{"formula": "a-GaZnO (Ga:Zn = 1:5)", "case": "Zn atom (bonded to 3 O; to 4 O without the defect; 2.71 Å from the defect) at an O vacancy (charge +2; the missing O was bonded to 1 Ga and 3 Zn; nearest metals Ga at 2.0 Å, Zn at 2.1 Å, Zn at 2.6 Å, Zn at 2.7 Å and Ga at 3.2 Å)", "xc": "DFT-r2SCAN", "remark": "such values missed their lab check; a learned potential made the glass", "quadrupole coupling C_Q of ⁶⁷Zn [MHz]": 46.1, "field-gradient asymmetry η": 0.23}
{"formula": "a-InZnO (In:Zn = 1:2)", "case": "Zn atom (with a share of the trapped electrons; neighbours O at 2.03, 2.09 and 2.11 Å; nearest metal Zn at 2.42 Å; 4.84 Å from the defect) at an O vacancy holding one H (charge -1; as H on metal; the missing O was bonded to 3 In and 2 Zn; nearest metals In at 1.8 Å, Zn at 2.1 Å, In at 2.3 Å, In at 2.8 Å and Zn at 2.9 Å)", "xc": "HSE06 on r²SCAN geometries", "remark": "such values missed their lab check; a learned potential made the glass; it may ionize in a larger cell; metals trap two of the electrons, and in HSE06 such forms are almost never as stable as charge +1", "quadrupole coupling C_Q of ⁶⁷Zn [MHz]": 17.1, "field-gradient asymmetry η": 0.73}